| formula | space group | system | method | remark | result |
|---|---|---|---|---|---|
| MgMo3S4 | P-1, #2 | (100) face, terminated by Mg over S | r²SCAN | - | theoretical electronic band gap of the surface 1.34 eV |
| Ge-I | - | complex formed by a bismuth substitutional and a hydrogen interstitial defect | r²SCAN | - | complex binding energy for Bi_Ge^+ + H_i^- ⇌ (Bi_Ge-H_i)^0 (energy cost of separating the pair) 1.06 eV |
| tungstenite (WS2) | P6_3/mmc, #194 | iron substituting for tungsten, optimal growth conditions for forming the defect | r2SCAN+rVV10 with HSE06 band edges | - | formation energy for EF in the middle of the band gap 2.22 eV |
| Cu2HfTe3 | C2/m, #12 | (40-1) face, terminated by Te over Cu | r²SCAN | - | isotropic part of the surface stress tensor (positive for tension) 0.1 N/m |
| AgCu2PSe4 | I-42m, #121 | hydrogen interstitial defect | DD-RSH-CAM | - | (+/-) charge transition level above the VBM 0.97 eV; (+/-) charge transition level below the CBM 0.60 eV |
| BaAgTeF | P4/nmm, #129 | (102) face, terminated by AgF over Te | r2SCAN+rVV10 | - | specific surface energy 0.5 J m⁻² |
| HfSnSi2O7 | C2, #5 | missing oxygen atom, 4c site (0.14, 0.19, 0.26) | r2SCAN with HSE06 band edges | - | (2+/0) charge transition level above the VBM 1.91 eV; (2+/0) charge transition level below the CBM 2.26 eV; (0/-) charge transition level above the VBM 2.48 eV; (0/-) charge transition level below the CBM 1.68 eV; (-/2-) charge transition level above the VBM 3.85 eV; (-/2-) charge transition level below the CBM 0.31 eV |
| ZrTiNi2Cu2Al2 | P-4m2 | (101) surface, ending in ZrTi over Ni | r²SCAN | - | work function 2.8 eV |
| SmMn2Si2 | I4/mmm, #139 | (001) face, terminated by half a layer of Sm over Si | r²SCAN | 4f moments left out | magnetic moment within the atomic spheres of the uppermost Mn atoms 3.47 μ_B |
| Bi2O2.25S0.75 | P2_1/c, #14 | chemically disordered alloy | HSE06 | The cell didn't keep the structure that is given, since its atoms moved up to 1.2 Å from their sites, so its values are those of a distorted form | theoretical band gap including spin-orbit coupling 2.04 eV |
| Sn3WO6 | C2/c, #15 | (100) face, terminated by 0.5 Sn (out of Sn2O) over half a layer of O, half a layer of O, O, Sn1.5O (out of Sn2O) and SnW | r2SCAN+rVV10 | - | isotropic part of the surface stress tensor (positive for tension) 0.3 N/m |
| CaAs | P-62m, #189 | missing calcium atom, Wyckoff position 3g (0.65, 0, 0.5) | r2SCAN+rVV10 with HSE06 band edges | further charges may be stable | number of unpaired electrons in the -1 charge state 1 |
| ordered Mg0.125Zn0.875O | P3m1, #156 | (11-20) face, terminated by Zn4O4 over MgZn3O4, from the bulk band edges | r²SCAN | - | electron affinity χ 4.8 eV |
| monoclinic HfO2 | P21/c | interstitial Mn | HSE06 | - | 0–0 transition energy for electron capture starting from charge state +3 3.54 eV; lattice reorganization energy λ (e⁻ capture, initial q = +3) 1.07 eV; average phonon energy for electron capture in charge state +3 61 meV; Huang–Rhys factor S (lower bound, electron capture, q = +3) 17.5; classical energy barrier to non-radiative electron capture by the defect in charge state +3 1.44 eV; emission maximum assuming radiative electron capture by a center of charge +3 2.48 eV |
| CaGa2O4 | Pna2_1, #33 | lanthanum substituting for calcium, position 4a, x/a = 0.11, y/b = 0.0, z/c = 0 | HSE06 | - | (+/0) charge transition level above the VBM 4.83 eV; (+/0) charge transition level below the CBM 0.04 eV |
| Rb2Ag(SCN)3 | P21/c | (110) surface, ending in Rb over N and N | r²SCAN | - | position of filled surface states above the valence band edge 0.46 eV; bulk CBM minus lowest unoccupied surface-state energy 0.12 eV; isotropic part of the surface stress tensor (positive for tension) 0.0 N/m |
| CuInSiS4 | I-4 | Sn on In's site, in the growth that favours it most | r2SCAN with HSE06 band edges | - | defect formation energy of the +1 charge state for EF at the valence band edge -0.70 eV; defect formation energy of the 0 charge state for EF at the valence band edge 0.88 eV; defect formation energy of the -1 charge state for EF at the valence band edge 2.77 eV |
| AgZn2InTe4 | I-42m, #121 | missing tellurium atom, optimal growth conditions for forming the defect | r2SCAN+rVV10 with HSE06 band edges | - | defect formation energy of the +2 charge state for EF at the valence band edge 1.54 eV; defect formation energy of the +1 charge state for EF at the valence band edge 1.95 eV; defect formation energy of the 0 charge state for EF at the valence band edge 1.97 eV; defect formation energy of the -1 charge state for EF at the valence band edge 3.40 eV; defect formation energy of the -2 charge state for EF at the valence band edge 4.56 eV |
| HgCd2S3 | Cmc2_1, #36 | sulfur antisite on the cadmium site | r2SCAN+rVV10 with HSE06 band edges | further charges may be stable | 0–0 transition energy for electron capture starting from charge state +1 0.92 eV; lattice reorganization energy λ (e⁻ capture, initial q = +1) 0.44 eV; average phonon energy for electron capture in charge state +1 20 meV; classical energy barrier to non-radiative electron capture by the defect in charge state +1 0.13 eV; emission maximum assuming radiative electron capture by a center of charge +1 0.48 eV; full width at half maximum of the emission band at 300 K for electron capture at charge +1 0.36 eV |
| AgCuCrF6 | C2/c | (11-1) surface, ending in half a plane of Ag over F and Cu | r2SCAN+U | - | magnetic moment within the atomic spheres of the uppermost Cu atoms 0.62 μ_B; magnetic moment within the atomic spheres of the uppermost Cr atoms 2.38 μ_B |
| BaZrO3 | I4/mcm, #140 | aluminum substituting for zirconium | r2SCAN with HSE06 band edges | further charges may be stable | (0/-) charge transition level above the VBM 0.93 eV; (0/-) charge transition level below the CBM 3.77 eV |
| WO2Cl2 | Pmc2_1, #26 | vanadium substituting for tungsten | HSE06 | further charges may be stable | (+/-) charge transition level above the VBM 1.39 eV; (+/-) charge transition level below the CBM 1.81 eV |
| ZrV6P4 | P-6m2 | (10-10) surface, ending in 2 P over V | r²SCAN | - | work function 4.9 eV |
| Sr3SeF3 | R-3 | neutral Sr vacancy, Sr-rich | r²SCAN | - | ΔEf 1.8 eV |
| diamond-cubic Si | - | tin–vacancy pair moving on the silicon sublattice, -1 charge state, unpaired electrons: 1 | RPA+ on HSE06's orbitals | The program warned of gap_may_close and lost_moment; this method missed its lab check | migration energy barrier for 3D percolation 1.46 eV |
| Sr3P4 | Fdd2, #43 | (100) face, terminated by P over P and 3 Sr | r2SCAN+rVV10 | - | specific surface energy 0.8 J m⁻² |
| cubic BN | - | complex formed by beryllium substituting for boron and sulfur substituting for nitrogen | r²SCAN | - | complex binding energy for Be_B^- + S_N^+ ⇌ (Be_B-S_N)^0 (energy cost of separating the pair) 0.74 eV |
| Ge3O4 | P4_2/mbc, #135 | sulfur substituting for oxygen, Wyckoff position 8g (0.33, 0.83, 0.25) | r2SCAN with HSE06 band edges | further charges may be stable | (+/0) charge transition level above the VBM 0.46 eV; (+/0) charge transition level below the CBM 2.72 eV |
| melilite-type Sr2ZnSi2O7 | - | missing oxygen atom, at (0.36, 0.86, 0.74) on a 4e lattice site | HSE06 | further charges may be stable | (2+/0) charge transition level above the VBM 2.89 eV; (2+/0) charge transition level below the CBM 2.92 eV |
| WRu3 | Pmmn | (100) surface, ending in WRu3 over WRu3 | r²SCAN | - | isotropic part of the surface stress tensor (positive for tension) 3.1 N/m |
| wakefieldite (YVO4) | - | nitrogen substituting for oxygen, optimal growth conditions for forming the defect | r2SCAN with HSE06 band edges | further charges may be stable | formation energy for EF in the middle of the band gap 2.92 eV |
| Mg0.5Zn0.5V2O6 | C2/m, #12 | chemically disordered alloy | r²SCAN | - | formation enthalpy -2.5 eV/atom |